DFT results

pucherite (bismuth vanadate) by PBEsol -> hole effective mass (harmonic mean over directions) 0.978 mₑ